Simulation summary

HCl(ads) → Cl(ads) + H(ads) on Mo(110) with 8.9 Cl atoms per nm² preadsorbed, 1.12 nm² surface supercell
functional: harmonic transition-state theory on optB88-vdW//rev-vdW-DF2
remark: the same calculation in rev-vdW-DF2 missed its lab check on clean surfaces' barriers; the barrier may be too high, as the path starts above the reactants' lowest state; the layer rearranges into a higher form than its reference, and a lower one may exist
decadic logarithm of the forward rate coefficient in s⁻¹ at 200 °C: 3.7
decadic logarithm of the forward rate coefficient in s⁻¹ at 300 °C: 5.1
decadic logarithm of the forward rate coefficient in s⁻¹ at 400 °C: 6.1
log10 of the reactive uptake coefficient at 300 °C, excluding site blocking by the layer: -6.8

reaction Ru(dmbd)(CO)3* → Ru(dmbd)(CO)2* + CO* on Ru(10-11), dmbd: 2,3-dimethylbutadiene
functional: harmonic transition-state theory on rev-vdW-DF2
remark: this method missed its lab check on barriers; it probably has a faster way to split
decadic logarithm of the forward rate coefficient in s⁻¹ at 200 °C: 12.5
decadic logarithm of the forward rate coefficient in s⁻¹ at 300 °C: 12.6
decadic logarithm of the forward rate coefficient in s⁻¹ at 400 °C: 12.6
log10(k_rev/s⁻¹) at 300 °C, per site at unit coverages: 6.8
log10 of the reaction probability per gas-surface collision at 300 °C: 0.0